DFT results

DD-PBE0 on HSE06 geometries run on monoclinic hafnium(IV) oxide, N atom occupying an O lattice site next to a N atom occupying an O lattice site, charge +2, spin 1, on the O site with 3 Hf at a mean 2.08 Å and the O site with 3 Hf at a mean 2.08 Å, about C1 symmetry, nucleus: O with 4 Hf at 2.12 to 2.33 Å, 2.85 Å from the atom with the most spin finished: isotropic ¹⁷O HFCC = -1.80 MHz, electron–nuclear dipolar coupling constant T for ¹⁷O (A∥ = A_iso + 2T) = -1.15 MHz, e²qQ/h for ¹⁷O = -0.45 MHz, Voronoi spin population of the atom = 0.017 electrons
PBEsol on HSE06 geometries run on alpha-quartz silicon(IV) oxide, N atom occupying an O lattice site next to an As atom occupying a Si lattice site, charge -1, spin 1/2, about C1 symmetry, nucleus: O with 1 Si at 1.60 Å and 1 As at 1.95 Å, 1.95 Å from the atom with the most spin (remark: this charge is never the stable one) finished: isotropic ¹⁷O HFCC = -95.7 MHz, electron–nuclear dipolar coupling constant T for ¹⁷O (A∥ = A_iso + 2T) = -36.0 MHz, Voronoi spin population of the atom = 0.221 electrons